Computed values

HSE predicts that rhombohedral MgHgTeSe (R3m, #160) has a computed minimum direct band gap of 1.04 eV. r²SCAN+rVV10 predicts that monoclinic RbAuS3 (C2/c, #15) has a B_0 of 18 GPa. GGA-PBEsol gives tetragonal Sc4ZrN4 (I4/m, #87) a ΔE_f of -1.8 eV per atom. AMSET without the carriers' screening of phonons (r²SCAN's bands fitted to HSE06's, with spin-orbit coupling) gives rhombohedral CaIn2N2 (R-3m, #166) a POP share of the total hole scattering rate at 300 K (pure crystal) of 78 %, a p-type power factor anisotropy at 300 K (AMSET, best-axis peak over worst-axis value at the same doping) of 12.6, a (S²σ)_max for hole doping along the highest-PF axis (AMSET, T = 300 K) of 38.9 μW/(cm K²), a σ (p = 10¹⁹ cm⁻³, 300 K, AMSET) of 134 S/cm and an AMSET-calculated mobility at 300 K for a hole concentration of 10¹⁹ cm⁻³ of 84 cm²/(V s).